Within DFT (LDA), L12 ZrAl3 (space group Pm-3m) (at 12 GPa) is found to have a density of states within about 0.2 eV of the Fermi energy of 0.414 states/eV per atom and an average electron speed at the Fermi level of 7.505 10⁵ m/s.
Within DFT-PBEsol, AgInS2 (space group P3m1) (on the lattice of AgInSe2) (remark: doubtful: a control may not isolate what it is meant to, or may not be quite as described) is found to have a density of states within about 0.2 eV of the Fermi energy of 0.212 states/eV per atom.
Within DFT (LDA), RhPt3 (space group P4/mmm) is found to have a density of states within about 0.2 eV of the Fermi energy of 1.847 states/eV per atom.
Within LDA (VWN), tetragonal LuAg₂ (space group #139) is found to have a density of states within about 0.2 eV of the Fermi energy of 0.354 states/eV per atom and an average electron speed at the Fermi level of 6.589 10⁵ m/s.